Simulation summary

According to HSE06 (partly with r2SCAN force constants) + T-matrix, a substitutional F dopant in C [No. 227] (charge +2, 1 unpaired electron) (remark: not checked against measurements; leaves out scattering by the defect's spin or reorientation; from a small supercell, whose images affect the defect strongly) has a lowest resonant phonon-scattering frequency (sharp or broad, from the scattering phase shifts) of 8.0 THz.